We ran RPBE on the (101) surface of Ir2Cu in I4/mcm (7.1 Å film) and found that its DOS within ~0.2 eV of E_F is 1.088 states/eV per atom.
When Nb(111) surface (12.3 Å film) is calculated with PBEsol, the DOS within ~0.2 eV of E_F is 1.117 states/eV per atom.
When RuRh5 in C2/m is calculated with PBEsol, the DOS within ~0.2 eV of E_F is 1.117 states/eV per atom.
When a sheet of orthorhombic MoReS₄ in Pmmn (2 layers) is calculated with PBEsol, the DOS within ~0.2 eV of E_F is 0.457 states/eV per atom.